Calculated properties

## Si (No. 227), ordered substitutional alloy with C occupying 1/32 of the Si sites, neutral Si31C cell of symmetry I-43m, in tension along [111], other stresses relaxed
r²SCAN results
lateral strain ε<sub>lat</sub> parallel to [1-10] at 12.8% axial extension: -1.4 %

## Al (No. 225), in tension along [111], other stresses relaxed
r²SCAN results
transverse strain ε<sub>⊥</sub> orthogonal to [1-10] and the load under an applied tensile strain of 1%: -0.3 %
transverse strain ε<sub>⊥</sub> orthogonal to [1-10] and the load under an applied tensile strain of 2.5%: -0.6 %
transverse strain ε<sub>⊥</sub> orthogonal to [1-10] and the load under an applied tensile strain of 5%: -1.2 %
transverse strain ε<sub>⊥</sub> orthogonal to [1-10] and the load under an applied tensile strain of 7.5%: -1.6 %
transverse strain ε<sub>⊥</sub> orthogonal to [1-10] and the load under an applied tensile strain of 10%: -2.0 %
transverse strain ε<sub>⊥</sub> orthogonal to [1-10] and the load under an applied tensile strain of 12.5%: -2.3 %